First-principles data

compound & symmetry & observed & theory & remark & formation energy [eV per atom] \\
\hline
rhombohedral PbCaSe₂ & R-3m, No. 166 & - & optB88-vdW & - & -1.46 \\
rhombohedral ordered Mg₀.₂₅Zn₀.₇₅S₀.₅Te₀.₅ & R3m, No. 160 & - & vdW-DF3-opt1 & - & -0.66 \\
hexagonal ZnAgAl & P-6m2, No. 187 & - & r²SCAN & - & 0.13 \\
rhombohedral ZnCuMn₃Hf & R3m, No. 160 & - & vdW-DF2 & - & -0.03 \\
trigonal GaB₃As₃Sb & P3m1, No. 156 & - & GGA-PBEsol & - & 0.16 \\
LiBaSrCuO4 & Pmmm & - & optB88-vdW & - & -2.25 \\
hexagonal CaBaOSe & P6₃mc, No. 186 & - & SevenNet-0 (machine-learned potential) & - & -2.31 \\
Na2In3Br5 & C2/m & - & mBEEF & doubtful: it includes the strain energy of another functional's geometry & -1.17 \\
A15 Zr3Au & Pm-3n & - & DFT-LDA & doubtful: it includes the strain energy of another functional's geometry & -0.39 \\
rhombohedral RbAsTe₂ & R3m, No. 160 & - & PBEsol+D3(BJ) & - & -0.45 \\
triclinic GaPOS₃ & P1, No. 1 & - & HSE & - & -0.89 \\
cubic Ga₇Ag & Fm-3m, No. 225 & - & r²SCAN & - & 0.13 \\
tetragonal Al₂RuTiSc₂ & I4mm, No. 107 & - & r²SCAN & - & -0.56 \\
orthorhombic Al₂CuIrMo₂ & F222, No. 22 & - & r²SCAN+SOC & - & -0.22 \\
rhombohedral AlN & R3m, No. 160 & AlN (hexagonal, P63mc): formation enthalpy -318 kJ/mol (298 K) & GGA-PBEsol & - & -1.46 \\
cubic TaAlPb₂O₆ & Fm-3m, No. 225 & - & SCAN+rVV10 & - & -2.48 \\